First-principles data

reaction dmap* → CH3N(CH3)CH2C(CH3)O* + H* on Al-terminated Ni2Al3(10-11), dmap: 1-dimethylamino-2-propoxide
functional: harmonic transition-state theory on optB88-vdW//rev-vdW-DF2
remark: the same calculation in rev-vdW-DF2 missed its lab check on barriers; the barrier may be too low, as DFT didn't follow the whole path
log10 k_fwd (s⁻¹) at 200 °C: -1.7
log10 k_fwd (s⁻¹) at 300 °C: 1.0
log10 k_fwd (s⁻¹) at 400 °C: 2.9
common logarithm of the rate constant of the back reaction in s⁻¹ per site, at 300 °C and unit coverages: -1.2

H₂O(ad) → OH(ad) + H(ad) on Al/Rh-terminated RhAl(110) precovered with AlCl at 3.0 × 10¹⁴ cm⁻², A = 1.01 nm²
functional: harmonic transition-state theory on r²SCAN+rVV10//rev-vdW-DF2
remark: the same calculation in rev-vdW-DF2 missed its lab check on clean surfaces' barriers; the search may have missed a lower arrangement of the layer
log10 k_fwd (s⁻¹) at 200 °C: 7.1
log10 k_fwd (s⁻¹) at 300 °C: 8.0
log10 k_fwd (s⁻¹) at 400 °C: 8.7
common logarithm of the rate constant of the back reaction in s⁻¹ per site, at 300 °C and unit coverages: 1.7